Q: What does r2SCAN give for Pb3(IO3)2Cl4 [C2/c] (remark: without LO-TO splitting)?
A: The highest Γ-point phonon frequency is 778 cm⁻¹.

Task: estimate the r2SCAN result for Na6 P4 Pb3 S16 [R3m] (remark: without LO-TO splitting).
Answer: highest Γ-point phonon frequency 558 cm⁻¹

Q: What does r2SCAN give for Cu2 O7 Sr4 [P2$_{1}$/c] (remark: without LO-TO splitting)?
A: The highest Γ-point phonon frequency is 688 cm⁻¹.

Q: What does r2SCAN give for Gd2SiO5 [C2/c] (remark: without LO-TO splitting)?
A: The highest Γ-point phonon frequency is 982 cm⁻¹.